First-principles data

Compound & Space group & Functional & Remark & E_form [eV atom⁻¹] \\
\hline
Ga2SeTe & Cm & DFT-r2SCAN & doubtful: it includes the strain energy of another functional's geometry & -0.54 \\
Zn3CdO4 & P-43m & AM05 & - & -1.40 \\